First-principles data

trigonal HoCrTeO₆ [P-31c] by r²SCAN+U+rVV10 (remark: 4f moments left out) → total magnetic moment per atom 0.00 μB/atom
monoclinic Rb₂Sb₄O₁₁ [C2/m] by HSE06 hybrid DFT → total magnetic moment per atom 0.00 μB/atom
rhombohedral Y₃Rh₄Hg [R-3m] by r2SCAN meta-GGA → total magnetic moment per atom 0.00 μB/atom
trigonal MgGa₂Te₂S₂ [P-3m1] by r²SCAN+rVV10 → total magnetic moment per atom 0.00 μB/atom